{"formula": "ScAu3", "sg": "Pmmn", "case": "(100) surface plane, t_film = 7.2 Å", "xc": "HSE03", "DOS near EF (about ±0.2 eV) [states/eV per atom]": 0.316}
{"formula": "FePd2Cu", "sg": "I4/mmm", "case": "(100) surface plane, t_film = 9.7 Å", "xc": "HSE06", "remark": "doubtful: the cells may be in different spin or electronic states, so their differences needn't come from the stated change", "DOS near EF (about ±0.2 eV) [states/eV per atom]": 0.200, "degree of spin polarisation around EF [%]": -15.49, "maximum atom-resolved spin moment [μ_B]": 3.751}
{"formula": "VWMoRu", "sg": "F-43m", "case": "(110) surface, 6.5 Å film", "xc": "HSE06", "DOS near EF (about ±0.2 eV) [states/eV per atom]": 0.680}
{"formula": "Ca4Al2N", "sg": "I41/amd", "case": "(110) surface, 5.1 Å film", "xc": "r2SCAN+D3(BJ)-ATM", "DOS near EF (about ±0.2 eV) [states/eV per atom]": 0.632}
{"formula": "CaMgAgGa", "sg": "F-43m", "case": "(110) surface plane, t_film = 4.9 Å", "xc": "LDA", "DOS near EF (about ±0.2 eV) [states/eV per atom]": 0.529}
{"formula": "SrZn3", "sg": "R-3m", "xc": "LDA", "DOS near EF (about ±0.2 eV) [states/eV per atom]": 0.497, "mean Fermi velocity ⟨vF⟩ [10⁵ m/s]": 6.589}
{"formula": "SrCa2MgAu4", "sg": "R-3m", "xc": "rMS-RPBEl", "DOS near EF (about ±0.2 eV) [states/eV per atom]": 0.563}
{"formula": "La2IrPd", "sg": "P2_1/m", "case": "(010) surface plane, t_film = 6.5 Å", "xc": "r2SCAN", "DOS near EF (about ±0.2 eV) [states/eV per atom]": 0.773}
{"formula": "SrPd2InSi", "sg": "P4/nmm", "case": "(100) surface, 6.5 Å film", "xc": "PBEsol", "DOS near EF (about ±0.2 eV) [states/eV per atom]": 0.503}
{"formula": "SrAgAl2Si", "sg": "Imm2", "case": "(100) surface plane, t_film = 4.2 Å", "xc": "LDA", "DOS near EF (about ±0.2 eV) [states/eV per atom]": 0.469}
{"formula": "RuB2", "case": "slab cut parallel to the (110) plane, thickness of about 7 Å, with substitution of the outermost B by Al", "xc": "PBEsol", "DOS near EF (about ±0.2 eV) [states/eV per atom]": 0.213}
{"formula": "Ca2PtAu", "sg": "P2_1/m", "xc": "MS0", "DOS near EF (about ±0.2 eV) [states/eV per atom]": 0.323}
{"formula": "Mg4FeRh5", "sg": "P4/mmm", "case": "(101) surface plane, t_film = 12.0 Å", "xc": "HSE06", "DOS near EF (about ±0.2 eV) [states/eV per atom]": 0.299, "maximum atom-resolved spin moment [μ_B]": 3.699}
{"formula": "HfVS2Se2", "sg": "C2/m", "case": "two-dimensional crystal, 2-layer", "xc": "MVS", "DOS near EF (about ±0.2 eV) [states/eV per atom]": 0.447, "degree of spin polarisation around EF [%]": 91.35, "maximum atom-resolved spin moment [μ_B]": 1.293}
{"formula": "Ta8Ni", "sg": "I4/mmm", "xc": "optB88-vdW", "DOS near EF (about ±0.2 eV) [states/eV per atom]": 0.874}
{"formula": "Rb2VCl4Br2", "sg": "I4/mmm", "xc": "r2SCAN", "DOS near EF (about ±0.2 eV) [states/eV per atom]": 0.523, "degree of spin polarisation around EF [%]": 100, "maximum atom-resolved spin moment [μ_B]": 1.077}
{"formula": "Ga8Al3", "sg": "C2/m", "case": "(100) surface plane, t_film = 4.3 Å", "xc": "PBEsol", "remark": "doubtful", "DOS near EF (about ±0.2 eV) [states/eV per atom]": 0.473}
{"formula": "Cu8Ge", "sg": "I4/mmm", "case": "(100) surface, 7.6 Å film", "xc": "PBEsol", "DOS near EF (about ±0.2 eV) [states/eV per atom]": 0.358}
{"formula": "Mg3RhCu2", "sg": "P4/mmm", "xc": "HISS", "DOS near EF (about ±0.2 eV) [states/eV per atom]": 0.257}
{"formula": "ZrAuCu", "sg": "P-6m2", "case": "(11-20) surface plane, t_film = 11.2 Å", "xc": "HISS", "DOS near EF (about ±0.2 eV) [states/eV per atom]": 0.619}
{"formula": "Y5Ir4In", "sg": "P4/mmm", "xc": "r2SCAN+SOC", "remark": "doubtful", "DOS near EF (about ±0.2 eV) [states/eV per atom]": 0.392}
{"formula": "CaSc4Zn5", "sg": "P4/mmm", "xc": "LDA", "DOS near EF (about ±0.2 eV) [states/eV per atom]": 0.864}
{"formula": "NpNi2Ge2", "sg": "I4/mmm", "xc": "SOGGA", "remark": "not the ground state", "DOS near EF (about ±0.2 eV) [states/eV per atom]": 2.104, "degree of spin polarisation around EF [%]": 58.05, "maximum atom-resolved spin moment [μ_B]": 3.482}
{"formula": "Ti2PS2", "sg": "R-3m", "case": "two-dimensional crystal, 2-layer", "xc": "rVV10", "DOS near EF (about ±0.2 eV) [states/eV per atom]": 0.511}
{"formula": "Y5CuIn4", "sg": "P4/mmm", "xc": "r2SCAN", "DOS near EF (about ±0.2 eV) [states/eV per atom]": 0.614}
{"formula": "B2 CaPd", "xc": "r2SCAN-L", "DOS near EF (about ±0.2 eV) [states/eV per atom]": 0.376}
{"formula": "Sc4CP2", "sg": "Pbam", "case": "(010) surface, 15.5 Å film", "xc": "r2SCAN", "DOS near EF (about ±0.2 eV) [states/eV per atom]": 0.800}
{"formula": "AuCuSn3", "sg": "P-1", "case": "(100) surface plane, t_film = 7.7 Å", "xc": "HSE06", "remark": "doubtful", "DOS near EF (about ±0.2 eV) [states/eV per atom]": 0.294}
{"formula": "NiIn6Bi2", "sg": "P-62m", "case": "(10-10) surface plane, t_film = 6.9 Å", "xc": "r2SCAN+rVV10", "remark": "doubtful", "DOS near EF (about ±0.2 eV) [states/eV per atom]": 0.418}
{"formula": "ZrTa2Nb3", "sg": "P4/mmm", "case": "(110) surface, 7.0 Å film", "xc": "HSEsol", "DOS near EF (about ±0.2 eV) [states/eV per atom]": 0.934}
{"formula": "Ti2Bi", "sg": "I4/mmm", "xc": "LDA", "DOS near EF (about ±0.2 eV) [states/eV per atom]": 1.272}
{"formula": "RhPt5", "sg": "P4/mmm", "case": "(110) surface plane, t_film = 7.8 Å", "xc": "HSE06", "remark": "doubtful", "DOS near EF (about ±0.2 eV) [states/eV per atom]": 1.085}